DFT results

| crystal | space group | functional | electron band mass [m_0] |
|---|---|---|---|
| Cd4OS3 | Pmn2_1 | DFT-r2SCAN | 0.14 |